Computed values

Within r2SCAN+rVV10//rev-vdW-DF2, *HCOOH + *O → *HCOO + *OH on Mo(110) (remark: not checked against measurements) is found to have a reaction energy (each species adsorbed separately) of -0.07 eV.
Within r2SCAN+rVV10//rev-vdW-DF2, breakdown of SiH2CH3 already adsorbed on ruthenium (0001) into CH3* and SiH2* (remark: not checked against measurements; a bond is so stretched that an adsorbate may be little more than its pieces) is found to have a reaction energy (each species adsorbed separately) of 0.40 eV.